Calculated properties

1. Y5Co2Si in Fmmm, Zn substituting for Co (site 1 of 2), 1 in 8: r2SCAN substitutional energy -0.6 eV
2. W₃Mo₅ in Pmm2, Nb substitutional on Mo (site 3 of 5), on 1 of 20 sublattice sites: SOGGA (remark: doubtful: it includes the strain energy of another functional's geometry) substitutional energy -0.4 eV
3. Pb₆SSe₃Te₂ in Pmm2, Au substitutional on Pb (site 1 of 6), on 1 of 24 sublattice sites: r²SCAN+SOC (remark: doubtful: it includes the strain energy of another functional's geometry) substitutional energy 1.7 eV
4. HgSe in P42/mnm, Li substituting for Hg, 1 in 16: r2SCAN substitutional energy -1.0 eV
5. Au₄AgCu₂Sn₅ in P3m1, Ga substitutional on Au (site 2 of 4), on 1 of 12 sublattice sites: PBEsol substitutional energy 0.4 eV
6. LaY2AlO6 in Pmn21, Ca substituting for La, 1 in 4: PBEsol substitutional energy 2.8 eV
7. B₄P₂AsSb in Cm, Ge substitutional on As, on 1 of 4 sublattice sites: HSE06 (remark: doubtful: it includes the strain energy of another functional's geometry) substitutional energy 1.3 eV
8. Cu₂HgSiSeTe₃ in Cm, Zn substitutional on Hg, on 1 of 4 sublattice sites: r2SCAN substitutional energy -0.6 eV
9. D022 TiAl3 in I4/mmm, V substituting for Al (site 2 of 2), 1 in 27: PET-OMat-S (machine-learned potential) substitutional energy 1.0 eV
10. Mg3Ga2SnO8 in Cm, Cu substituting for Mg (site 1 of 3), 1 in 6: r²SCAN+D3(BJ) substitutional energy 5.2 eV
11. CaCu₂O₃ in Pmmn, Pb substitutional on Cu, on 1 of 16 sublattice sites: WC (remark: doubtful: it includes the strain energy of another functional's geometry) substitutional energy 0.1 eV
12. MnN (manganese mononitride) in I4/mmm, Au substitutional on Mn, on 1 of 16 sublattice sites: PBEsol substitutional energy 5.5 eV
13. BaAuZn₂Si in I4mm, In substitutional on Zn, on 1 of 10 sublattice sites: PET-OMAD-S (machine-learned potential) substitutional energy 0.0 eV
14. Mg₃ZnSe₄ in P4̄3m, Te substitutional on Se, on 1 of 16 sublattice sites: HSE06 (remark: doubtful: it includes the strain energy of another functional's geometry) substitutional energy 0.8 eV
15. Co5Sn7 in I4mm, Ru substituting for Co (9-fold site), 1 in 15: MS1 (remark: doubtful: it includes the strain energy of another functional's geometry) substitutional energy 0.0 eV
16. TiMoS₃Te in P3m1, Bi substitutional on Mo (next to 6 S), on 1 of 6 sublattice sites: PET-MAD-S 1.6 (machine-learned potential) (remark: doubtful: it includes the strain energy of another functional's geometry) substitutional energy 3.8 eV
17. NiS₂ (nickel disulphide), Ir substitutional on Ni in a sheet, on 1 of 8 sublattice sites: PET-OMat-S (machine-learned potential) substitutional energy 1.0 eV
18. Ir₂Pt in I4/mmm, Pd substitutional on Pt, on 1 of 9 sublattice sites: PBEsol substitutional energy 0.1 eV
19. Hf₄RhPd₃ in Pm, Zn substitutional on Pd (site 2 of 3), on 1 of 12 sublattice sites: optB88-vdW (remark: doubtful: it includes the strain energy of another functional's geometry) substitutional energy 1.3 eV
20. TiTa2V3C3 in P3m1, Mn substituting for V (site 1 of 3), 1 in 12: PBEsol substitutional energy 0.5 eV
21. wurtz-kesterite CZSiS, Ga substitutional on Si, on 1 of 4 sublattice sites: LDA (remark: doubtful: it includes the strain energy of another functional's geometry) substitutional energy 0.4 eV
22. L21 HfAu₂In, Pb substitutional on In, on 1 of 8 sublattice sites: PET-OMat-S (machine-learned potential) substitutional energy 1.1 eV
23. Rb₂LaOsO₆ in Fm3̄m, Ba substitutional on La, on 1 of 4 sublattice sites: PBEsol substitutional energy 2.7 eV
24. InFeB₂O₆ in R3̄, Hg substitutional on In, on 1 of 7 sublattice sites: r2SCAN (remark: not the ground state) substitutional energy 5.0 eV